DFT results

monoclinic Mn2Hf2ZrS8 in C2 by GAM -> highest spin moment of any atom 4.468 μ_B, mixing enthalpy with respect to C2/m Mn2Zr3S8 and C2/m Mn2Hf3S8 -1.173 meV/atom